Calculated properties

rock salt AlN with Ti on 2.08% of the cation sites and C on 2.08% of the anion sites (stress-free, one quasi-random Al47TiCN47 cell) was studied in r2SCAN+rVV10, where its effective coordination number of C equals 5.9 and its mean bond length of C equals 2.012 Å.